HSE06 with spin–orbit coupling gives holes in TlAsF6 [R-3] a Seebeck coefficient at 300 K and a carrier concentration of 1e+18 cm⁻³ of 781 uV/K, a Seebeck coefficient at 300 K and a carrier concentration of 1e+19 cm⁻³ of 582 uV/K, a Seebeck coefficient at 300 K and a carrier concentration of 1e+20 cm⁻³ of 384 uV/K and a Seebeck coefficient at 300 K and a carrier concentration of 1e+21 cm⁻³ of 187 uV/K. HSE06 with spin–orbit coupling predicts that hole-type charge carriers in B2 Cs1 O6 Ta1 [Pmn2_1] has a Seebeck coefficient at 300 K and a carrier concentration of 1e+18 cm⁻³ of 726 uV/K, a Seebeck coefficient at 300 K and a carrier concentration of 1e+19 cm⁻³ of 528 uV/K, a Seebeck coefficient at 300 K and a carrier concentration of 1e+20 cm⁻³ of 331 uV/K and a Seebeck coefficient at 300 K and a carrier concentration of 1e+21 cm⁻³ of 141 uV/K. HSE06 with spin–orbit coupling predicts that hole-type charge carriers in P2 S6 Sb1 Tl1 [P2_1] has a Seebeck coefficient at 300 K and a carrier concentration of 1e+18 cm⁻³ of 656 uV/K, a Seebeck coefficient at 300 K and a carrier concentration of 1e+19 cm⁻³ of 458 uV/K, a Seebeck coefficient at 300 K and a carrier concentration of 1e+20 cm⁻³ of 267 uV/K and a Seebeck coefficient at 300 K and a carrier concentration of 1e+21 cm⁻³ of 89 uV/K. HSE predicts that electron carriers in Cs1 S2 Tb1 [R-3m] has a Seebeck coefficient at 300 K and a carrier concentration of 1e+18 cm⁻³ of -510 uV/K, a Seebeck coefficient at 300 K and a carrier concentration of 1e+19 cm⁻³ of -314 uV/K, a Seebeck coefficient at 300 K and a carrier concentration of 1e+20 cm⁻³ of -136 uV/K and a Seebeck coefficient at 300 K and a carrier concentration of 1e+21 cm⁻³ of -35 uV/K.